InOBr (Pmmn) / vdW-DF-cx / heat of formation: -1.30 eV atom⁻¹
RbAl2TaO6 (R-3) / r2SCAN meta-GGA / heat of formation: -2.97 eV atom⁻¹
Zr4O2N3F3 (P1) / r²SCAN+D4 / heat of formation: -3.10 eV atom⁻¹
Zr4RuRh (I422) / r2SCAN meta-GGA / heat of formation: -0.49 eV atom⁻¹
Sr2ThS3 (C2/m) / DFT (PBEsol) / heat of formation: -2.01 eV atom⁻¹
Bi2TaSbO8 (P-1) / HSE06 hybrid DFT / heat of formation: -1.80 eV atom⁻¹
La3Zn (Cmcm) / r2SCAN meta-GGA / heat of formation: -0.16 eV atom⁻¹
Li2CeF6 (P-31m) / r²SCAN+rVV10 / heat of formation: -3.66 eV atom⁻¹
Na3HTe (P63/mmc) / r2SCAN meta-GGA / heat of formation: -0.78 eV atom⁻¹
CaCdB8O14 (Pm) / r2SCAN meta-GGA / heat of formation: -2.58 eV atom⁻¹
Ni3Be2Zn (Cmmm) / r2SCAN meta-GGA / heat of formation: -0.32 eV atom⁻¹
HfTaTe6 (Pm) / r²SCAN+rVV10 / heat of formation: -0.51 eV atom⁻¹
LaZrF7 (P21) / r2SCAN meta-GGA / heat of formation: -4.22 eV atom⁻¹
TiSe3 (Pmmn) / r²SCAN+rVV10 / heat of formation: -0.96 eV atom⁻¹
Ca4YO(BO3)3 (Cm) / r2SCAN meta-GGA / heat of formation: -3.24 eV atom⁻¹
Sr3Cu2S2F4 (I4/mmm) / optB86b-vdW / heat of formation: -2.72 eV atom⁻¹